DFT results

DFT (r2SCAN) gives ilmenite CdSnO3 a volume of 13.0 Å³/atom.
DFT (r2SCAN) predicts that KBaScMoO6 (P42/mmc) has a volume of 13.3 Å³/atom.